compound & space group & case & theory & quadrupole splitting (Ir) [mm/s] & field gradient Vzz (Ir) [×10²¹ V/m²] & field gradient's asymmetry (Ir) \\
\hline
Sr2IrBiN & P4/mmm & 193Ir Mössbauer spectrum & r²SCAN+rVV10 & -8.82 & -57.2 & 0.00 \\